{"formula": "tetragonal Al₂ZnTi₃", "sg": "No. 123", "xc": "r2SCAN", "volume per atom [Å³ per atom]": 15.9}
{"formula": "rhombohedral CeLa₃K₃S₈", "sg": "No. 166", "xc": "r2SCAN+rVV10", "energy separation ΔE to the next valence band [eV]": 0.00}
{"formula": "monoclinic Ga₂Se₃", "sg": "No. 12", "xc": "r2SCAN with spin–orbit coupling", "valence-band spin splitting [meV]": 0.00, "coefficient α of the SOC-induced valence-band spin splitting [eV Å]": 0.00, "spin-orbit-induced spin splitting in the conduction band [meV]": 0.00, "linear spin-splitting coefficient of the conduction band [eV Å]": 0.00}
{"formula": "cubic InIrNiMg", "sg": "No. 216", "xc": "r2SCAN", "Ni 3d orbital occupancy per atom": 9.0, "Ni 3d-band center vs. EF (occupied states) [eV]": -1.93, "Ir 5d orbital occupancy per atom": 8.4, "Ir 5d-band center vs. EF (occupied states) [eV]": -2.59, "In 5s orbital occupancy per atom": 1.3, "In 5s-band center vs. EF (occupied states) [eV]": -6.90}
{"formula": "monoclinic C₈H₈O", "sg": "No. 14", "xc": "r2SCAN+rVV10 shifted to the HSE06 gap", "long-wavelength refractive index": 1.74, "ion-clamped dielectric constant": 3.02, "index of refraction at 589 nm": 1.78, "birefringence Δn at long wavelengths": 0.293, "birefringence Δn at 589 nm": 0.335, "Abbe number (νd)": 24}
{"formula": "TmCuSi", "sg": "P63/mmc", "xc": "r2SCAN", "spectral width of the indefinite-permittivity range [eV]": 0.18, "absorptive part ε2 of the interband dielectric function averaged from 800 to 2500 nm": 32}
{"formula": "tetragonal Al₄Pt₃PdLa₂", "sg": "No. 115", "xc": "r2SCAN", "mean Bader basin volume V_Bader of La [Å³]": 21.3, "mean Bader basin volume V_Bader of Pd [Å³]": 23.8, "mean Bader basin volume V_Bader of Pt [Å³]": 32.6, "mean Bader basin volume V_Bader of Al [Å³]": 7.8}
{"formula": "monoclinic Ca₆PN₂", "sg": "No. 12", "xc": "r2SCAN", "C46 [GPa]": 0.2}
{"formula": "orthorhombic SnCu₂Hf₂", "sg": "No. 65", "xc": "r2SCAN", "density of states at the Fermi level with spin-orbit coupling [per eV per atom]": 0.73}
{"formula": "tetragonal AgRh₂Zr", "sg": "No. 123", "xc": "r2SCAN", "optical absorption per unit volume of a small spherical particle in water between 400 and 700 nm [μm²/μm³]": 7.1, "optical absorption per unit volume of a small spherical particle in water between 700 and 1350 nm [μm²/μm³]": 4.4}
{"formula": "trigonal MoWTa", "sg": "No. 156", "xc": "r2SCAN", "ρλ along the worst axis [×10⁻¹⁶ Ω m²]": 9.38}
{"formula": "rhombohedral NbPuO₆", "sg": "No. 148", "xc": "r2SCAN+U", "energy above hull (E_hull) [meV atom⁻¹]": 240, "mass per unit volume [g cm⁻³]": 6.29}
{"formula": "tetragonal Ga₂InNi₉", "sg": "No. 123", "xc": "r2SCAN", "absolute value of the nuclear quadrupole coupling constant of gallium [MHz]": 0.375, "highest Ga NQR frequency [MHz]": 0.188}
{"formula": "monoclinic UH₂Br₂", "sg": "No. 12", "xc": "HSE06", "calculated minimum direct band gap [eV]": 2.71}
{"formula": "monoclinic Zn₃Cu₄Sc₂", "sg": "No. 12", "xc": "r2SCAN", "E_form [eV per atom]": -0.24}
{"formula": "orthorhombic Pu₂ScCaO₈", "sg": "No. 59", "xc": "r2SCAN", "electron effective mass mn* (density of states) [m_e]": 15, "NC (300 K) [per cm³]": 1.5e+21, "energy separation to the next conduction band of the same spin [eV]": 0.00, "opposite-spin CB edge relative to the overall CB minimum [eV]": 0.71, "hole mass [m_e]": 7.6, "mdh* [m_e]": 13}
{"formula": "rhombohedral PbFr₆F₈", "sg": "No. 148", "xc": "r2SCAN", "dNN(Pb–F) [Å]": 2.48, "dNN(Fr–F) [Å]": 3.03}
{"formula": "Ba2MgPuO6", "sg": "Fm-3m", "xc": "r2SCAN+U", "volume per atom [Å³ per atom]": 14.5}
{"formula": "orthorhombic Ni₆Ca₃As₅", "sg": "No. 59", "xc": "r2SCAN", "calcium 3d density of states at the Fermi energy per eV per calcium atom": 0.32, "nickel 3d density of states at the Fermi energy per eV per nickel atom": 0.84, "arsenic 4s density of states at the Fermi energy per eV per arsenic atom": 0.030, "arsenic 4p density of states at the Fermi energy per eV per arsenic atom": 0.49}
{"formula": "monoclinic RhCaSi", "sg": "No. 14", "xc": "r2SCAN", "real part ε1 of the complex permittivity for 633 nm light": -0.68, "imaginary part of the dielectric function at 633 nm": 16}
{"formula": "CsNaNiH6", "sg": "P312", "xc": "r2SCAN", "r²SCAN bandgap excluding SOC [eV]": 4.03}
{"formula": "monoclinic Ir₂Ca₂P", "sg": "No. 15", "xc": "r2SCAN", "lightness (L*)": 70, "a* value": 1, "b*": 1, "chroma in the CIE L*a*b* colour space": 1}
{"formula": "triclinic Cs₂AsS₅", "sg": "No. 2", "xc": "r2SCAN+rVV10", "E_form [eV per atom]": -0.77}
{"formula": "monoclinic LiTeO₂Br", "sg": "No. 11", "xc": "r2SCAN+rVV10", "Br-site Vzz [×10²¹ V/m²]": -7.47, "EFG asymmetry (Br)": 0.91, "absolute value of the nuclear quadrupole coupling constant of bromine [MHz]": 55.8, "highest Br NQR frequency [MHz]": 31.5}